Simulation summary

DFT (PBEsol) gives monoclinic Ba₂O₉SrTi₃ in Cm, no. 8 a shortest Ba–neighbor distance in the first coordination shell of 2.757 Å and a distance from Ba to its farthest first-shell neighbor of 2.885 Å.